First-principles data

At the DFT (r2SCAN) level, MgCu4In (F-43m) shows a magnetic moment of 0.0 Bohr magnetons per atom. At the vdW-DF-cx level, ClRhTe (P-3m1) shows a magnetic moment of 0.0 Bohr magnetons per atom. At the r2SCAN+rVV10 level, CsRu2Sb2 (I4/mmm) shows a magnetic moment of 0.0 Bohr magnetons per atom. At the DFT (r2SCAN) level, Cu4LaLu2 (Immm) shows a magnetic moment of 0.0 Bohr magnetons per atom. According to vdW-DF-cx, ClTeY (Pmmn) has a magnetic moment of 0.0 Bohr magnetons per atom. According to r2SCAN+rVV10, P2Th (Fm-3m) (remark: the magnetic order is undecided) has a magnetic moment of 0.0 Bohr magnetons per atom. At the r2SCAN+rVV10 level, CuNa2O2Tl (I4/mmm) shows a magnetic moment of 0.0 Bohr magnetons per atom. According to DFT (r2SCAN), rhombohedral calcium uranate has a magnetic moment of 0.0 Bohr magnetons per atom. At the DFT (r2SCAN) level, cubic perovskite cesium tin fluoride shows a magnetic moment of 0.0 Bohr magnetons per atom. At the DFT (r2SCAN) level, YPt5Al2 (I4/mmm) shows a magnetic moment of 0.0 Bohr magnetons per atom. According to DFT (r2SCAN), MgPd2Sn (Fm-3m) has a magnetic moment of 0.0 Bohr magnetons per atom. At the DFT (PBE) level, B2 LiMg (Pm-3m) shows a magnetic moment of 0.0 Bohr magnetons per atom. According to DFT (r2SCAN), B5BeNi2Tb (Imm2) (remark: 4f moments left out) has a magnetic moment of 0.0 Bohr magnetons per atom. According to DFT (r2SCAN), thorium hexaboride (ThB6) (Pm-3m) has a magnetic moment of 0.0 Bohr magnetons per atom. According to DFT (r2SCAN), potassium heptafluoroprotactinate(V) (K2PaF7) (C2/c) has a magnetic moment of 0.0 Bohr magnetons per atom. According to DFT (r2SCAN), BaIr2Si2 (I4/mmm) has a magnetic moment of 0.0 Bohr magnetons per atom. At the r2SCAN+rVV10 level, LuSbTh (I4/mmm) (remark: the magnetic order is undecided) shows a magnetic moment of 0.0 Bohr magnetons per atom. According to DFT (r2SCAN), sodium trifluorostannate (NaSnF3) (Pnma) has a magnetic moment of 0.0 Bohr magnetons per atom. At the r2SCAN+rVV10 level, O2SbTl (P21/m) shows a magnetic moment of 0.0 Bohr magnetons per atom. At the DFT (PBE) level, CeRe4Zr (P63mc) shows a magnetic moment of 0.0 Bohr magnetons per atom. At the DFT (r2SCAN) level, Mo6S8Tl (R-3) shows a magnetic moment of 0.0 Bohr magnetons per atom. According to r2SCAN+rVV10, Cd2F6Hg (Immm) has a magnetic moment of 0.0 Bohr magnetons per atom. At the DFT (r2SCAN) level, CdCl2-type magnesium chloride shows a magnetic moment of 0.0 Bohr magnetons per atom. At the DFT (r2SCAN) level, Ba2HP2Pd2 (P21) shows a magnetic moment of 0.0 Bohr magnetons per atom.